Computed values

| Compound | Space group | System | Functional | Result |
|---|---|---|---|---|
| Pt2CoFe | Pmmm, orthorhombic | (110) facet, 4.4 Å thin film | GGA-PBE | mean distance to the nearest neighbour 2.564 Å; distance between the film's outermost nuclei 2.344 Å; shortest distance between two atoms 2.525 Å |
| SnTiF8 | Cmmm, orthorhombic | free-standing 2D crystal, thickness 1 layer | PBE+D3(BJ) | mean distance to the nearest neighbour 1.889 Å; height between the outermost atoms 3.796 Å; lattice constant a 5.709 Å |
| AlB2-type niobium diboride | P6/mmm, hexagonal | (10-11) facet, 8.3 Å thin film | r²SCAN | mean distance to the nearest neighbour 1.953 Å; distance between the film's outermost nuclei 6.832 Å; shortest distance between two atoms 1.706 Å |
| NbTaC | P3m1, trigonal | (11-20) facet, 4.7 Å thin film | GGA-PBE | mean distance to the nearest neighbour 2.106 Å; distance between the film's outermost nuclei 2.998 Å; shortest distance between two atoms 2.074 Å |
| tetragonal stannous oxide | - | free-standing 2D crystal, 4 monolayers | r²SCAN+rVV10 | mean distance to the nearest neighbour 2.221 Å; height between the outermost atoms 16.77 Å; mean spacing of the layers 4.813 Å |
| phenacite-type germanium(IV) nitride | - | (0001) facet, 7.8 Å thin film | GGA-PBE | mean distance to the nearest neighbour 1.825 Å; distance between the film's outermost nuclei 6.943 Å; shortest distance between two atoms 1.757 Å |
| pyrite-type palladium diarsenide | - | (001) facet, 8.9 Å thin film | LDA | mean distance to the nearest neighbour 2.419 Å; distance between the film's outermost nuclei 7.004 Å; shortest distance between two atoms 2.398 Å |
| trirutile iron(II) tantalate | - | (100) facet, 4.8 Å thin film | GGA-PBEsol | mean distance to the nearest neighbour 1.883 Å; distance between the film's outermost nuclei 4.590 Å; shortest distance between two atoms 1.845 Å |
| ZnMn | Pm-3m, cubic | (110) facet, 10.4 Å thin film | GGA-PBEsol | mean distance to the nearest neighbour 2.541 Å; distance between the film's outermost nuclei 8.559 Å; shortest distance between two atoms 2.528 Å |
| TiRuO4 | I41md | (110) surface, 6.9 Å film | GGA-PBEsol | mean distance to the nearest neighbour 1.863 Å; distance between the film's outermost nuclei 6.690 Å; shortest distance between two atoms 1.811 Å |
| Cu2HfSc | P4/mmm, tetragonal | (110) facet, 9.0 Å thin film | GGA-PBEsol | mean distance to the nearest neighbour 2.624 Å; distance between the film's outermost nuclei 7.123 Å; shortest distance between two atoms 2.602 Å |
| ZnCdSeTe | P3m1, trigonal | (11-20) facet, 4.3 Å thin film | GGA-PBEsol | mean distance to the nearest neighbour 2.479 Å; distance between the film's outermost nuclei 3.058 Å; shortest distance between two atoms 2.373 Å |